Computed values

diamond cubic Si in Fd-3m, Pt on Si's site next to Te on Si's site, charge +1, spin 1/2, about Cs symmetry
functional: PBEsol on HSE06 geometries
N↑ − N↓ summed over all Pt atoms: 0.16 electrons
N↑ − N↓ summed over all Si atoms: 0.82 electrons
N↑ − N↓ summed over all Te atoms: 0.02 electrons

monoclinic (P21/c) HfO2 with La on 6.25% of the cation sites and H on 3.12% of the anion sites, stress-free, one quasi-random Hf30La2O62H2 cell
functional: r2SCAN+rVV10
mean Born effective charge on La atoms: 4.18 e
mean Born effective charge on Hf atoms: 5.12 e
mean Born effective charge on O atoms: -2.58 e
mean Born effective charge on H atoms: -0.93 e

corundum (aluminium oxide), Pt_Al, spin-1/2 center with charge 0 and roughly C1 symmetry
functional: DD-PBE0 on HSE06 geometries
N↑ − N↓ summed over all Al atoms: 0.00 electrons
N↑ − N↓ summed over all O atoms: 0.37 electrons
N↑ − N↓ summed over all Pt atoms: 0.63 electrons

OH-terminated α-cristobalite SiO₂(101) with 4.9 single Si-OH groups per nm², band of the symmetric Ru-C stretch of CH bonded to two C and Ru (one mode per cell) at the reacting site before the step O-Ru(C5H5)* + HCOOH → O-Ru(O2CH)* + CpH (earlier: RuCp2 binds at O-H and loses Cp as CpH), slab model with a cell area of 1.6 nm²
functional: r2SCAN+rVV10
remark: less sure, as it couples to atoms that were held
relative contribution of the named vibration to the band: 66 %